Computed values

triclinic LiFeO(AsO4) (P-1, No. 2)
functional: r²SCAN+U
theoretical band-gap energy: 0.3 eV

orthorhombic BaMg2BeSe4 (Ama2, No. 40)
functional: HSEsol
theoretical smallest direct gap: 3.15 eV
mass density: 4.12 g/cm³
decomposition energy (negative if stable): 109 meV per atom

trigonal La2GdNi6 (P-3m1, No. 164)
functional: r2SCAN
enthalpy of formation: -0.3 eV/atom

Cd(CN)2 (P-43m)
functional: r2SCAN
average volume per atom: 26 Å3/atom

rhombohedral TiF3 (R-3c, No. 167)
functional: HSE06
bandgap calculated with the HSE06 hybrid functional: 2.60 eV

rhombohedral ordered In0.5Al0.5As (R3m, No. 160)
functional: HSE06
theoretical band-gap energy: 1.3 eV

rhombohedral CaMgSn2N4 (R-3m, No. 166)
functional: r2SCAN
average volume per atom: 12 Å3/atom

orthorhombic FePdSn2O6 (Cmmm, No. 65)
functional: r²SCAN+U
maximum atomic magnetic moment μ_max: 3.57 Bohr magnetons
magnetisation μ0M: 0.00 T
FM stabilisation energy against the most favourable competing order: -2 meV per magnetic atom